formula	space group	system	functional	remark	ΔHf [eV/atom]	lab value
CaGa4O7	C2/c	-	PBEsol+D3(BJ)	doubtful: it includes the strain energy of another functional's geometry	-2.20	-
NbVO5	Pmn21	-	r²SCAN	-	-2.65	-
ZrV2SnSe8	C2	2D sheet, 1 layer	HSE06+D3(BJ)	doubtful: it includes the strain energy of another functional's geometry	-0.69	-
TlSe-type TlS	-	-	DFT-LDA	doubtful: it includes the strain energy of another functional's geometry	-0.25	formation enthalpy = -52.72 kJ/mol (298 K)
RhPtNi2Ge2	P4mm	-	TM	doubtful: it includes the strain energy of another functional's geometry	-0.49	-
VMn2Co	Fm-3m	-	r²SCAN	doubtful	-0.21	-
Zr4MoGa3	I4/mcm	-	r²SCAN	-	-0.54	-
HfZr2S6	P-31m	2D sheet, 1 layer	r2SCAN+D3(BJ)	-	-1.80	-
KCoCl3	P63/mmc	-	HSE	doubtful: the run may have ended in a false, metastable or unconverged electronic or spin state	-1.62	-
AgZn2GaS2Se2	Cm	-	BEEF-vdW	-	-0.60	-
CrPt5	P4/mmm	-	MS1	doubtful: it includes the strain energy of another functional's geometry	-0.12	-
Pd5AuInSb	Amm2	-	MACE-MPA-0 (machine-learned potential)	-	-0.38	-
Ta3Ti2V2C7	R-3m	-	r2SCAN+SOC	doubtful: it includes the strain energy of another functional's geometry	-0.78	-
WSnS4	Pmmn	2D sheet, 1 layer	r2SCAN+rVV10	-	-0.37	-
InGaAl10Sb2As10	Fmm2	-	MACE-MPA-0 (machine-learned potential)	-	-0.40	-
Sr2SnO4	P42/ncm	-	r2SCAN+D3(BJ)	-	-2.71	-
MgRh2Zn2	P4/mbm	-	PET-OMat-S (machine-learned potential)	-	-0.39	-
C14N2H6SeS	P1	-	PET-OMat-S+D3(BJ) (machine-learned potential)	-	0.05	-
Zn4SeTeS2	Cm	-	GGA-PBEsol	-	-0.62	-
Ti2AlO5	Cmcm	-	DFT-LDA	doubtful: it includes the strain energy of another functional's geometry	-3.42	-
MgCd2Sc3Ta3	Fmm2	-	PET-OMat-S (machine-learned potential)	-	0.04	-
Au2CuSn3	Cmcm	-	DFT-LDA	doubtful: it includes the strain energy of another functional's geometry	-0.05	-
InGaAl2S6	R3	-	DFT-LDA	-	-0.96	-
Sc5Co4Pd	P4/mmm	-	BEEF-vdW	doubtful: it includes the strain energy of another functional's geometry	-0.46	-